Calculated properties

Crystal & Space group & Case & Theory & Remark & Result \\
\hline
Rb$_2$HgGeSe$_4$ & #121 & - & HSE06 & - & calculated band gap 2.5 eV \\
Y4VP2Se & P2/m & - & PBEsol & - & lowest optical phonon at the zone centre (negative if imaginary) 56.23 cm⁻¹ \\
Ir3PtCu4 & P4/mmm & - & HSE06 & doubtful: it includes the strain energy of another functional's geometry & energy of formation 0.2 eV/atom \\
SrZnInAl$_2$ & #44 & - & PBEsol & - & density of states within about 0.2 eV of the Fermi level 0.229 states/eV per atom; shear modulus (Hill average) 41.31 GPa; Young's modulus (Hill average) 99.54 GPa; Drude plasma energy (mean over directions) 4.486 eV; resistivity times mean free path, ρλ (mean over directions) 22.84 10⁻¹⁶ Ω m²; Poisson's ratio (Hill average) 0.205 \\
Rb2SeCl4Br2 & I4/mmm & - & r2SCAN & - & hole mass (harmonic mean over directions) 1.529 m_e \\
HfPdGa & P-6m2 & - & mBEEF & - & calculated band gap 0.0 eV \\
Ga$_2$Al$_3$As$_4$Bi & #160 & - & PET-OMat-S (machine-learned potential) & - & volume 25 Å³/atom \\
Zr2RuZn & P4/mmm & - & r2SCAN+rVV10 & - & density of states within about 0.2 eV of the Fermi level 0.384 states/eV per atom \\
YAgSeTe & #166 & - & PBEsol & - & lowest optical phonon at the zone centre (negative if imaginary) 36.15 cm⁻¹ \\
ScInN2 & Pmmn & - & vdW-DF3-opt1 & doubtful: it includes the strain energy of another functional's geometry & energy of formation -1.0 eV/atom \\
scheelite-type CaMoO4 & I41/a & +2% biaxial strain in the (001) plane & SCAN & - & energy relative to the unstrained cell 5.330 meV/atom; mean in-plane stress, positive in tension 3.331 GPa \\
CsCdZn$_3$As$_3$ & #25 & - & r2SCAN & - & lattice constant a 4.234 Å; lattice constant b 4.310 Å; lattice constant c 10.78 Å; density 5.624 g/cm³; mean distance to the nearest neighbour 2.709 Å \\
La$_2$AuAg$_3$ & #25 & - & HSE03 & - & volume 25 Å³/atom \\
Fe$_2$CoNiPd$_4$P$_4$ & #121 & shear strain of +6.75% between the [100] and [001] directions & HSE06 & - & calculated band gap 0.0 eV \\
CaOCl & #12 & - & DD-r2SCANH & - & calculated smallest direct gap 7.642 eV \\
ordered Cs$_{0.25}$K$_{0.75}$H & #139 & - & HSE06 & - & calculated band gap 3.5 eV \\
ordered PtSe$_{1.5}$Te$_{0.5}$ & #156 & - & LDA (VWN) & - & density of states within about 0.2 eV of the Fermi level 0.312 states/eV per atom \\
Mn2N & P63/mmc & +3.6% biaxial strain in the (0001) plane & PBEsol & without LO-TO splitting & top optical phonon 540 cm-1 \\
PdPtAg$_2$ & #22 & - & LDA & doubtful: it includes the strain energy of another functional's geometry & energy of mixing from PdAg and PtAg in the I41/amd structure 0.244 meV/atom \\
AgNiZn$_2$ & #123 & - & PBEsol & - & bulk modulus 140 GPa \\
ordered TaSe$_{0.75}$S$_{1.25}$ & #156 & - & rVV10 & - & calculated band gap 0.0 eV \\
ordered Sn$_{0.2}$Si$_{0.8}$C & #82 & - & GFN1-xTB (tight binding) & without LO-TO splitting & top optical phonon 784 cm-1 \\
AuInTeSe & P1 & - & PET-OMAD-S (machine-learned potential) & - & bulk modulus 25 GPa \\
LiAlS$_2$ & #122 & - & B3LYP & - & calculated band gap 5.2 eV \\